First-principles data

Task: estimate the PBEsol+U result for MgCdZnS3 (Cm).
Answer: V/N 22.1 Å3/atom